Q: What does DFT (r2SCAN) give for ScMg₂Zr [P4/mmm]?
A: The cell volume per atom is 22.5 Å^3/atom.

Q: What does r²SCAN+U give for quadruple perovskite PrMn₇O₁₂ [C2/m]?
A: The unscreened Drude plasma frequency ħω_p is 2.25 eV, the smallest eigenvalue of the unscreened plasma frequency tensor is 1.91 eV, the fraction of incident sunlight absorbed by an opaque specimen is 70 %, the visible light transmission (VLT) through a 10 nm film is 81 % and the avg. Im ε_inter for λ from 800 to 2500 nm is 10.

Task: estimate the DFT (r2SCAN) result for Y3Ag2 [I4/mmm].
Answer: occupation n_4d per Y atom 2.1, centre of gravity of the occupied Y 4d states with respect to the Fermi energy -1.47 eV, occupation n_4d per Ag atom 9.7 and centre of gravity of the occupied Ag 4d states with respect to the Fermi energy -5.21 eV

Q: What does DFT (r2SCAN) give for La2Y2In [R-3m]?
A: The occupation n_5s per In atom is 1.2, the centre of gravity of the occupied In 5s states with respect to the Fermi energy is -5.36 eV, the occupation n_5p per In atom is 2.3 and the centre of gravity of the occupied In 5p states with respect to the Fermi energy is -1.44 eV.

Task: estimate the DFT (r2SCAN) result for Ba₅Au₂ [C2/c].
Answer: density of states at the Fermi level 1.03 per eV per atom

Task: estimate the DFT (r2SCAN) result for Pr₂AuP₃ [Pnma].
Answer: plasma frequency ωp 1.36 eV, rms electron group velocity at EF 4.32 ×10⁵ m/s, interconnect figure of merit ρλ 119 ×10⁻¹⁶ Ω m², minimum plasma energy ħω_p 0.85 eV, max. plasma freq. 1.92 eV and best-axis ρλ 66.6 ×10⁻¹⁶ Ω m²

Q: What does DFT (r2SCAN) give for Ag₃Al₄ [I4mm]?
A: The ε2 at 3 eV excluding the intraband (Drude) term is 11 and the ε2 at 5 eV excluding the intraband (Drude) term is 2.2.

Q: What does DFT (r2SCAN) give for Sr₃Ag₄Sn₂ [C2/m]?
A: The average volume of strontium atoms by Bader partitioning is 20.6 Å³, the average volume of silver atoms by Bader partitioning is 29.4 Å³ and the average volume of tin atoms by Bader partitioning is 34.1 Å³.

Q: What does DFT (r2SCAN) give for PtSi₆₄ [R3̄m]?
A: The bulk modulus is 97 GPa.

Task: estimate the DFT (r2SCAN) result for Y3Pd2CuAl3 [P-62m].
Answer: occupation n_3p per Al atom 2.4 and centre of gravity of the occupied Al 3p states with respect to the Fermi energy -2.59 eV

Task: estimate the DFT (r2SCAN) result for Nb4W3Mn [P4/mmm].
Answer: magnetic moment per atom 0.00 Bohr magnetons per atom

Q: What does DFT (r2SCAN) give for Ca2Pd4Si3 [Cmce]?
A: The ε′(633 nm) is -6.2 and the ε2 at 633 nm is 15.

Task: estimate the DFT (r2SCAN) result for Ba₃Au₄Zn₂Al₂ [P3̄m1].
Answer: occupation n_3p per Al atom 2.2 and centre of gravity of the occupied Al 3p states with respect to the Fermi energy -2.97 eV

Q: What does DFT (r2SCAN) give for Yb(HF)(BF₄)₂F [P2₁/m]?
A: The electric field gradient (EFG) Vzz at hydrogen nuclei is 3.17 ×10²¹ V/m², the η of the EFG at H is 0.04, the H quadrupolar coupling magnitude is 0.219 MHz and the highest H NQR frequency is 0.166 MHz.

Q: What does DFT (r2SCAN) give for MgGaAl₁₄ [Amm2]?
A: The occupation n_4s per Ga atom is 1.2, the centre of gravity of the occupied Ga 4s states with respect to the Fermi energy is -5.87 eV, the occupation n_4p per Ga atom is 2.3, the centre of gravity of the occupied Ga 4p states with respect to the Fermi energy is -4.13 eV, the occupation n_3p per Al atom is 2.1 and the centre of gravity of the occupied Al 3p states with respect to the Fermi energy is -4.47 eV.

Q: What does DFT (r2SCAN) give for Y₂Co₂Cu [C2/c]?
A: The calculated Eg is 0.00 eV.

Q: What does r²SCAN+rVV10 give for CeH₂Cl₆ [C2/c]?
A: The normalized first moment of the occupied Cl 3p projected density of states about the VBM is -1.23 eV.

Task: estimate the r²SCAN+U result for Zn2Mn9O13 [P-1].
Answer: average volume of zinc atoms by Bader partitioning 10.7 Å³, average volume of manganese atoms by Bader partitioning 9.9 Å³ and average volume of oxygen atoms by Bader partitioning 12.9 Å³

Task: estimate the DFT (r2SCAN) result for Na₃Cd₂SbS₆ [C2/m].
Answer: electron effective mass at 15° from [101] 0.70 m_0, electron effective mass at 12° from [101̄] 1.1 m_0 and electron effective mass along b 1.3 m_0

Q: What does hybrid DFT (HSE06) give for Sr₂CaUAs₄ [P2/m]?
A: The calculated Eg is 0.00 eV.

Q: What does DFT (r2SCAN) give for Cs2SeOF4 [Cmcm]?
A: The electron DOS mass mde is 3.6 m_0, the effective density of states at the conduction band edge at 300 K is 1.7e+20 cm^-3, the E_CB2 − E_CB1 is 0.00 eV, the mh* is 21 m_0, the hole DOS effective mass is 20 m_0 and the hole effective density of states (Nv) at 300 K is 2.3e+21 cm^-3.

Q: What does DFT (r2SCAN) give for Pd₅Pt [Cmmm]?
A: The Pt local moment is 0.43 Bohr magnetons.

Q: What does r²SCAN+rVV10 give for C6H5IN2O2 [P-1]?
A: The effective hole mass 14° away from the [111] direction is 4.8 m_0, the effective hole mass 23° away from the [11̄1̄] direction is 8.3 m_0 and the effective hole mass 8° away from the [011̄] direction is 12 m_0.

Task: estimate the DFT (r2SCAN) result for Y₃PdO₆ [R3̄].
Answer: average volume of yttrium atoms by Bader partitioning 12.9 Å³, average volume of palladium atoms by Bader partitioning 13.7 Å³ and average volume of oxygen atoms by Bader partitioning 14.8 Å³

Q: What does r²SCAN shifted to the HSE06 gap give for Ti3O3N2 [Cm]?
A: The refractive index extrapolated to infinite wavelength is 2.62, the electronic dielectric constant is 6.85, the optical constant n at 589 nm is 2.80, the birefringence in the long-wavelength limit is 0.092, the Δn at 589 nm is 0.151 and the νd is 11.

Q: What does DFT (r2SCAN) give for PdPtCu₂ [Fm3̄m]?
A: The ΔEf is -0.13 eV per atom.

Task: estimate the DFT (r2SCAN) result for Y5Ni2Al3 [Cmcm].
Answer: ε2 at 0.5 eV excluding the intraband (Drude) term 61, ε2 at 0.75 eV excluding the intraband (Drude) term 50, ε2 at 1 eV excluding the intraband (Drude) term 34, ε2 at 1.25 eV excluding the intraband (Drude) term 30, ε2 at 1.5 eV excluding the intraband (Drude) term 21 and ε2 at 2 eV excluding the intraband (Drude) term 16

Q: What does DFT (r2SCAN) give for FeNi2Pt8 [C2/m]?
A: The magnetic moment per atom is 0.73 Bohr magnetons per atom.

Q: What does DFT (r2SCAN) give for Au₂F₅ [P1̄]?
A: The cell volume per atom is 15.2 Å^3/atom.

Task: estimate the r²SCAN+rVV10 shifted to the HSE06 gap result for Cs₂Rb₂BeAs₂ [R3̄m].
Answer: refractive index extrapolated to infinite wavelength 2.22, electronic dielectric constant 4.94, optical constant n at 589 nm 2.65, birefringence in the long-wavelength limit 0.272, Δn at 589 nm 0.521 and direct absorption edge (α = 1 μm⁻¹) 2.17 eV

Q: What does DFT (r2SCAN) give for Pu₃AsO₃ [R3̄]?
A: The Pu-site μ_spin magnitude (incl. SOC) is 4.11 Bohr magnetons, the As-site μ_spin magnitude (incl. SOC) is 0.16 Bohr magnetons and the spin contribution to the total magnetic moment with SOC is 14.56 μB per formula unit.

Task: estimate the r²SCAN+rVV10 result for BaAg₂SnAs [I4mm].
Answer: ΔEf -0.53 eV per atom